crystal & symmetry & case & theory & ionization potential (IP) [eV] \\
\hline
monoclinic Mg2NiBr6 & C2/m & 2D sheet, 2 ML & HSE06+D3 & 7.77 \\